With PBE, we obtain for cubic Cs2TlMnF6 in #225 an atomic volume of 20.6 Å3/atom.